orthorhombic Li-Zn-Al-Sn compound Li12Zn3Al3Sn2 (Imm2, No. 44), wavelength: 800, thickness: 10 / DFT (PBEsol) / difference in %R between polarizations (λ = 800 nm) 6 points
hexagonal MgN6 (magnesium nitride) (P6_3/m, No. 176), wavelength: 800, thickness: 10 / DFT (PBEsol) / difference in %R between polarizations (λ = 800 nm) 20 points